Calculated properties

1. an O vacancy near the interface of amorphous SiO2 on amorphous InGaZnO4, 1.6 Å into the amorphous SiO2 from interface 1, at a site bonded to 2 Si + 1 Zn: r2SCAN (remark: one site in one model; one charge is only metastable; a nearby site is lower; a lower state of another sort isn't counted; the same calculation in HSE06 missed its lab check) transition level above valence band of amorphous InGaZnO4 (+2/+1) 3.90 eV